Computed values

1. ordered NbSe₁.₅Te₀.₅ in P6̄m2, hexagonal, neutral Te-on-Se antisite (site 1 of 3), 36-atom cell, from the pure elements: r2SCAN+SOC (remark: doubtful: it includes the strain energy of another functional's geometry) formation energy E_f 0.78 eV
2. Sc₃Pt₂Ag₃ in P31m, trigonal, neutral Ag-on-Pt antisite, 24-atom cell, from the pure elements: PET-OMAD-S (machine-learned potential) formation energy E_f 1.83 eV
3. TaNbSi in Fmmm, orthorhombic: r²SCAN E_form -0.62 eV per atom
4. Au4InSb in P2/c: r²SCAN D(E) averaged from about 0.4 eV below to about 0.4 eV above EF 0.343 states/eV per atom
5. Ag₅Al, (101̄0) slab, about 9 Å thick ({11-20} on the underlying hexagonal axes), with Au for the outermost Ag: HSE03 workfunction 4.85 eV
6. La₃Co₃Sb in P6₃/m, hexagonal: r²SCAN (remark: doubtful) frequency of the lowest Γ-point optical mode (negative values denote imaginary frequencies) -234.3 cm⁻¹
7. H₄NBr phase III, two-dimensional crystal, 2 layers: r2SCAN+D3(BJ) harmonic average of the effective mass of holes over crystal directions 8.190 m_0
8. K2CdCl4 in C2/m: r2SCAN+D3(BJ) (remark: doubtful: it relaxed to a cell whose proportions differ from the given one's by over 8%) E_form -1.94 eV per atom
9. ScVP₂O₈ in C2/m, monoclinic, neutral O vacancy (site 3 of 3), 36-atom cell: HSE computed width of the largest electronic gap close to EF 3.115 eV, computed energy of the lowest unoccupied state relative to the highest occupied state 3.115 eV, net magnetic moment of the simulation cell (spin only) 6 μ_B, largest atomic spin magnetic moment 1.633 μ_B
10. eta-AuSn₄ in Ccce, orthorhombic: GGA-PBEsol E_form -0.13 eV per atom; vs observed: AuSn4 (η, Aea2): formation enthalpy -38.7 kJ/mol, or -0.0802 eV/atom (273 K)
11. Tl₂CdTiO₄ in I4̄, tetragonal: DFT-LDA cell volume per atom 17.5 Å^3/atom
12. SnGe3SeTe3 in R3m, neutral Ge vacancy (site 2 of 3), 32-atom cell, from the pure elements: PET-OMat-S (machine-learned potential) formation energy E_f 0.02 eV